[ωB97M-V/SMD//B3LYP-D4] NH₄⁺-assisted cleavage by F⁻ of the Si–Ge bond in a SiH₃-GeH₃ cluster representing SiGe in water, 3 further explicit waters, etchant at 1 mol/L, its parts already together, associative path (remark: this method missed its lab check): electronic energy of the reactant complex relative to the separated reactants = -22.4 kJ/mol, electronic energy of the first transition state relative to the separated reactants (Si-F forms) = 11.4 kJ/mol, electronic energy of the first intermediate relative to the separated reactants (adduct) = -10.2 kJ/mol, electronic energy of the second intermediate relative to the separated reactants (with the bond broken and a new group on the center) = 10.2 kJ/mol, electronic energy of the third intermediate relative to the separated reactants (with the bond broken and a new group on the center) = 8.6 kJ/mol, electronic energy of the fourth transition state relative to the separated reactants (H transfer) = 29.2 kJ/mol
[ωB97M-V/SMD//B3LYP-D4] the aqueous cleavage of the Y-O bond of Y(OH)F(H2O)-OY(OH)2(H2O) (a cluster model of Y2O3) by H2O2 (keeping its O-O bond), 3 further explicit waters, etchant at 1 mol/L, a path on which the metal first binds the new group (remark: this method missed its lab check; includes the metal's uptake of water; the metal may hold too few waters; forms with a further bridge, which can be much lower, were left out): electronic energy of the reactant complex relative to the separated reactants = -155.4 kJ/mol, electronic energy of the first transition state relative to the separated reactants (Y-O forms and H transfer) = -142.4 kJ/mol
[ωB97M-V/SMD//B3LYP-D4] neutral Mo–O bond hydrolysis in MoO₂(OH)–OMoO₂OH (MoO₃ cluster model) in water, 4 further explicit waters, in pure water, hydrolysis (remark: this method missed its lab check; includes the metal's uptake of water; the metal may hold too few waters; forms with a further bridge, which can be much lower, were left out): electronic energy of the reactant complex relative to the separated reactants = -90.1 kJ/mol, electronic energy of the transition state relative to the separated reactants (Mo-O breaks) = -47.8 kJ/mol, electronic energy of the product complex relative to the separated reactants = -72.3 kJ/mol
[ωB97M-V/SMD//B3LYP-D4] OH⁻ attack on a SiF₃-N(CH₃)SiH₃ cluster representing SiCN with Si–N bond rupture in aqueous medium, 3 further explicit waters, etchant at 1 mol/L, associative path (remark: this method missed its lab check): electronic energy of the reactant complex relative to the separated reactants = -26.4 kJ/mol, electronic energy of the first transition state relative to the separated reactants (Si-O forms and H transfer) = -23.3 kJ/mol, electronic energy of the first intermediate relative to the separated reactants (adduct) = -152.2 kJ/mol, electronic energy of the second transition state relative to the separated reactants (H transfer) = -87.0 kJ/mol, electronic energy of the second intermediate relative to the separated reactants (adduct) = -96.8 kJ/mol, electronic energy of the third transition state relative to the separated reactants (H transfer) = -96.0 kJ/mol
[ωB97M-V/SMD//B3LYP-D4] HF₂⁻ attack on a Si(OSiH₃)(OH)₂-OSiH₃ cluster representing SiO₂ with Si–O bond rupture in aqueous medium, 4 further explicit waters, etchant at 1 mol/L, associative path (remark: this method missed its lab check): electronic energy of the reactant complex relative to the separated reactants = -47.5 kJ/mol, electronic energy of the first transition state relative to the separated reactants (Si-F forms and H transfer) = -37.8 kJ/mol, electronic energy of the first intermediate relative to the separated reactants (adduct) = -46.2 kJ/mol, electronic energy of the second transition state relative to the separated reactants (H transfer) = -42.1 kJ/mol, electronic energy of the second intermediate relative to the separated reactants (adduct) = -40.4 kJ/mol, electronic energy of the third transition state relative to the separated reactants (Si-O breaks) = -38.3 kJ/mol
[ωB97M-V/SMD//B3LYP-D4] the aqueous cleavage of the Si-O bond of SiF3-OGa(OH)2(H2O) (a cluster model of a silicate of Ga) by F⁻, 3 further explicit waters, etchant at 1 mol/L, associative path (remark: this method missed its lab check; includes the metal's uptake of water; the metal may hold too few waters; forms with a further bridge, which can be much lower, were left out): electronic energy of the reactant complex relative to the separated reactants = -77.9 kJ/mol, electronic energy of the first transition state relative to the separated reactants (Si-F forms) = -75.2 kJ/mol, electronic energy of the first intermediate relative to the separated reactants (adduct) = -117.3 kJ/mol, electronic energy of the second transition state relative to the separated reactants (H transfer) = -96.3 kJ/mol, electronic energy of the second intermediate relative to the separated reactants (adduct) = -111.5 kJ/mol, electronic energy of the third transition state relative to the separated reactants (Si-O forms) = -95.7 kJ/mol
[ωB97M-V/SMD//B3LYP-D4] hydrolysis of Si-O in Si(OH)₃-OH by water with H₂SO₄ assisting, in aqueous solution, 3 further explicit waters, etchant at 1 mol/L, its parts already together, associative path (remark: this method missed its lab check): electronic energy of the reactant complex relative to the separated reactants = -51.3 kJ/mol, electronic energy of the first transition state relative to the separated reactants (Si-O forms and H transfer) = -9.0 kJ/mol, electronic energy of the first intermediate relative to the separated reactants (adduct) = -21.3 kJ/mol, electronic energy of the second transition state relative to the separated reactants (H transfer) = -10.9 kJ/mol, electronic energy of the second intermediate relative to the separated reactants (adduct) = -14.8 kJ/mol, electronic energy of the third transition state relative to the separated reactants (Si-O breaks) = -9.0 kJ/mol
[ωB97M-V/SMD//B3LYP-D4] aqueous oxidation of the Si-Si bond of SiH(OSiH3)(SiH3)-SiH3 (a cluster model of silicon's native oxide) by H2O2 with F⁻, 3 further explicit waters, etchant at 1 mol/L, its parts already together, multistep oxidation (remark: this method missed its lab check): electronic energy of the reactant complex relative to the separated reactants = -43.5 kJ/mol, electronic energy of the first transition state relative to the separated reactants (Si-O forms and H transfer) = -5.7 kJ/mol, electronic energy of the intermediate relative to the separated reactants (adduct) = -7.3 kJ/mol, electronic energy of the second transition state relative to the separated reactants (Si-O forms, Si-Si breaks, O-O breaks and H transfer) = 29.3 kJ/mol, electronic energy of the product complex relative to the separated reactants = -582.8 kJ/mol